Computed values

formula	symmetry	method	lattice parameter a [Å]	cell length c [Å]	D_calc [g/cm3]	average distance from each atom to its closest neighbor [Å]
tetragonal Mo2 P1	I41/amd	DFT-PBE	4.783	8.189	7.902	2.429